Computed values

r2SCAN gives TiV5C6 (space group C2/m, no. 12) a density of 5.71 g/cm³, an energy above competing phases of 60 meV/atom, a cohesive energy of 6.75 eV/atom and a states at Fermi level of 0.51 per eV per atom.
r2SCAN+rVV10 gives Sr3(BO3)P (space group P63/mmc) a density of 3.88 g/cm³, an energy above competing phases of -40 meV/atom and a cohesive energy of 5.64 eV/atom.
r2SCAN predicts that CsSi25As3 (space group P3m1, no. 156) has a density of 2.86 g/cm³, an energy above competing phases of 82 meV/atom, a cohesive energy of 4.35 eV/atom and a states at Fermi level of 0.19 per eV per atom.
r2SCAN+rVV10 predicts that LiAsTeO6 (space group P-31c, no. 163) has a density of 5.16 g/cm³, an energy above competing phases of 0 meV/atom and a cohesive energy of 4.13 eV/atom.
r2SCAN+rVV10 gives Y2Th4SnSe12 (space group C2/m) a density of 5.94 g/cm³ and a cohesive energy of 5.48 eV/atom.
As measured, MgTi2O5 (Cmcm) has a density of 3.66 g/cm³ (theoretical full density). r2SCAN predicts that karrooite (MgTi2O5) (space group Cmcm) has a density of 3.66 g/cm³, an energy above competing phases of -2 meV/atom and a cohesive energy of 6.44 eV/atom.
r2SCAN gives BaZn2(AsO4)2 (space group R-3, no. 148) a density of 5.32 g/cm³, an energy above competing phases of 13 meV/atom and a cohesive energy of 4.45 eV/atom.
r2SCAN+rVV10 gives HgZn15Ga2Al2S16Cl12 (space group P2, no. 3) a density of 3.69 g/cm³, an energy above competing phases of 25 meV/atom and a cohesive energy of 3.32 eV/atom.